Calculated properties

α-cristobalite SiO2(101) slab bearing 4.9 single silanols (≡Si-OH) per square nanometer of surface, band of the Si-O stretch of O bonded to two Si (mixed with the O-Si stretch of SiH3 bonded to O; one mode per cell) at the reacting site before the step O-SiH3* + H2O → O-SiH2(OH)* + H2 (earlier: SiH3(NiPr2) binds at O-H and loses NiPr2 as HNiPr2), in-plane cell area of 1.6 nm² by r2SCAN+rVV10 → average bond length for the stretching mode 1.607 Å, longitudinal Cartesian force constant between the bonded atoms 27.5 eV/Å², fraction of the band's vibrational character from the assigned motion 44 %
Si(100)-(2×1), with one H on each dimer atom, band of the N-C stretch of CH3 bonded to N (mixed with the C-C stretch of CH3 bonded to C; 2 modes per cell) at the reacting site after the step Si-H* + Hf(NEtMe)4 → Si-Hf(NEtMe)3* + HNEtMe, 1.2 nm² cell by r2SCAN+rVV10 (remark: the product may have lower forms) → average bond length for the stretching mode 1.455 Å, longitudinal Cartesian force constant between the bonded atoms 19.1 eV/Å², fraction of the band's vibrational character from the assigned motion 30 %
β-Si3N4(0001) covered with NH2 (6.0 nm⁻²) and NH (6.0 nm⁻²), band of the N-H stretch of hydrogen-bonded NH bonded to two Si (one mode per cell) at the reacting site after the step N-H* + SiMe3Cl → N-SiMe3* + HCl, in-plane cell area of 1.5 nm² by r2SCAN+rVV10 (remark: the product may have lower forms) → average bond length for the stretching mode 1.026 Å, longitudinal Cartesian force constant between the bonded atoms 35.3 eV/Å², hydrogen-bonded H···N separation 1.91 Å